First-principles data

PBE0-D3(BJ)//ωB97X-D3(BJ) predicts that gaseous AsHBr2 (name: dibromoarsine) has a VIE of 9.75 eV. r2SCAN-D4//ωB97X-D3(BJ) predicts that gaseous InMe3 (name: trimethylindium (TMIn)) (remark: not checked against measurements) has a VIE of 8.68 eV, a first adiabatic ionization energy of 7.78 eV, an EA (adiabatic) of 0.34 eV and a first VDE of the corresponding monoanion of 1.01 eV. PBE0-D3(BJ)//ωB97X-D3(BJ) gives gaseous GeH3(NHtBu) (name: (tert-butylamino)germane) (remark: not checked against measurements) a VIE of 8.37 eV and a first adiabatic ionization energy of 7.82 eV. PBE0-D3(BJ)//ωB97X-D3(BJ) predicts that gaseous In(allyl)Me2 (name: (allyl)dimethylindium) (remark: not checked against measurements) has a VIE of 7.85 eV, a first adiabatic ionization energy of 6.93 eV, an AEA with rearrangement upon electron attachment of 0.51 eV and a vertical detachment energy of the rearranged negative ion of 1.17 eV. PBE0-D3(BJ)//ωB97X-D3(BJ) gives gaseous GaMe2(SiCl3) (name: dimethyl(trichlorosilyl)gallium) (remark: not checked against measurements) a VIE of 9.14 eV, a first adiabatic ionization energy of 8.32 eV, an E(neutral) − E(anion) with both at the neutral equilibrium geometry of 0.53 eV, an EA (adiabatic) of 1.09 eV and a first VDE of the corresponding monoanion of 1.92 eV. CCSD(T)//ωB97X-D3(BJ) gives gaseous InH(OtBu) (name: (tert-butoxo)hydridoindium) (remark: not checked against measurements) a VIE of 7.56 eV, a first adiabatic ionization energy of 6.68 eV, an E(neutral) − E(anion) with both at the neutral equilibrium geometry of 1.40 eV, an EA (adiabatic) of 1.91 eV and a first VDE of the corresponding monoanion of 2.29 eV. ωB97M-V//ωB97X-D3(BJ) gives gaseous La(tBu)Cl2 (name: (tert-butyl)dichlorolanthanum) (remark: not checked against measurements) a VIE of 7.77 eV, an adiabatic IP (cation undergoes rearrangement) of 6.94 eV, an E(neutral) − E(anion) with both at the neutral equilibrium geometry of 0.82 eV, an EA (adiabatic) of 0.94 eV and a first VDE of the corresponding monoanion of 1.01 eV. CCSD(T)//ωB97X-D3(BJ) predicts that gaseous NiHCl (name: chlorohydridonickel) (remark: not checked against measurements) has a VIE of 11.12 eV, an adiabatic IP (cation undergoes rearrangement) of 8.18 eV, an E(neutral) − E(anion) with both at the neutral equilibrium geometry of 2.39 eV, an EA (adiabatic) of 2.57 eV and a first VDE of the corresponding monoanion of 2.65 eV. ωB97M-V//ωB97X-D3(BJ) gives gaseous FeCp2 (name: bis(cyclopentadienyl)iron) (remark: may be wrong, to judge by measurements) a VIE of 6.55 eV. B2GP-PLYP-D3(BJ)//ωB97X-D3(BJ) gives gaseous IrCl2Br (name: bromodichloroiridium) (remark: not checked against measurements) a VIE of 9.37 eV and an E(neutral) − E(anion) with both at the neutral equilibrium geometry of 3.13 eV. ωB97M-V//ωB97X-D3(BJ) predicts that gaseous Hf(OH)4 (name: tetrahydroxohafnium) (remark: not checked against measurements) has a VIE of 11.08 eV and a first adiabatic ionization energy of 10.46 eV. r2SCAN-D4//ωB97X-D3(BJ) gives gaseous CoOBr2 (name: dibromooxocobalt) (remark: not checked against measurements) a VIE of 10.26 eV, an adiabatic IP (cation undergoes rearrangement) of 9.99 eV and an E(neutral) − E(anion) with both at the neutral equilibrium geometry of 3.32 eV. B2GP-PLYP-D3(BJ)//ωB97X-D3(BJ) predicts that gaseous Zn(allyl)Me (name: (allyl)(methyl)zinc) (remark: not checked against measurements) has a VIE of 8.30 eV and a first adiabatic ionization energy of 7.81 eV. PBE0-D3(BJ)//ωB97X-D3(BJ) gives gaseous GaMe3 (name: trimethylgallium (TMGa)) a VIE of 9.37 eV. PBE0-D3(BJ)//ωB97X-D3(BJ) gives gaseous MoCpCl(CO)3 (name: tricarbonylchloro(cyclopentadienyl)molybdenum) (remark: not checked against measurements) a VIE of 7.93 eV, a first adiabatic ionization energy of 7.50 eV, an E(neutral) − E(anion) with both at the neutral equilibrium geometry of 0.80 eV, an EA (adiabatic) of 1.65 eV and a first VDE of the corresponding monoanion of 2.30 eV. CCSD(T)//ωB97X-D3(BJ) gives gaseous SnEtCl (name: chloro(ethyl)tin) (remark: not checked against measurements) a VIE of 8.56 eV, a first adiabatic ionization energy of 8.20 eV, an E(neutral) − E(anion) with both at the neutral equilibrium geometry of 1.08 eV, an EA (adiabatic) of 1.25 eV and a first VDE of the corresponding monoanion of 1.33 eV. r2SCAN-D4//ωB97X-D3(BJ) gives gaseous SeCl4 (name: selenium tetrachloride) (remark: not checked against measurements) a VIE of 10.25 eV, an IE_ad (cation made up of loosely associated fragments) of 9.87 eV, an E(neutral) − E(anion) with both at the neutral equilibrium geometry of 2.07 eV and a first VDE of the corresponding monoanion of 4.53 eV. B2GP-PLYP-D3(BJ)//ωB97X-D3(BJ) gives gaseous Hf(OEt)2 (name: diethoxohafnium) (remark: not checked against measurements) a VIE of 6.37 eV, a first adiabatic ionization energy of 6.04 eV, an EA (adiabatic) of 0.09 eV and a first VDE of the corresponding monoanion of 0.32 eV. r2SCAN-D4//ωB97X-D3(BJ) gives gaseous SnCl2(OEt) (name: dichloro(ethoxo)tin) (remark: not checked against measurements) a VIE of 8.92 eV, an E(neutral) − E(anion) with both at the neutral equilibrium geometry of 2.75 eV, an EA (adiabatic) of 3.64 eV and a first VDE of the corresponding monoanion of 4.14 eV. ωB97M-V//ωB97X-D3(BJ) predicts that gaseous Hf(NHMe)4 (name: tetrakis(methylamido)hafnium) (remark: not checked against measurements) has a VIE of 8.10 eV and a first adiabatic ionization energy of 7.40 eV. r2SCAN-D4//ωB97X-D3(BJ) predicts that gaseous FeF2 (name: iron difluoride) (remark: not checked against measurements) has a VIE of 10.56 eV, a first adiabatic ionization energy of 10.38 eV, an E(neutral) − E(anion) with both at the neutral equilibrium geometry of 1.53 eV, an EA (adiabatic) of 1.53 eV and a first VDE of the corresponding monoanion of 1.66 eV. ωB97M-V//ωB97X-D3(BJ) gives gaseous PhSH (name: benzenethiol) a VIE of 8.32 eV and a first adiabatic ionization energy of 8.19 eV. CCSD(T)//ωB97X-D3(BJ) gives gaseous tBuCHO (name: 2,2-dimethylpropanal) a VIE of 9.78 eV and a first adiabatic ionization energy of 9.48 eV. PBE0-D3(BJ)//ωB97X-D3(BJ) gives gaseous SbClBr (name: bromochloroantimony) (remark: not checked against measurements) a VIE of 8.27 eV, a first adiabatic ionization energy of 8.21 eV and an E(neutral) − E(anion) with both at the neutral equilibrium geometry of 1.64 eV.